Simulation summary

According to DFT-r2SCAN, HfZn2Al3 (space group Cmmm) has an optical absorption per unit volume of a small spherical particle in water between 400 and 700 nm of 7.8 μm²/μm³ and an optical absorption per unit volume of a small spherical particle in water between 700 and 1350 nm of 3.9 μm²/μm³.